First-principles data

SrCaBi2O6 [R3] by DFT-HSE06 (remark: doubtful: it includes the strain energy of another functional's geometry) → mixing enthalpy with respect to R3 CaBiO₃ and R3 SrBiO₃ -16.89 meV per atom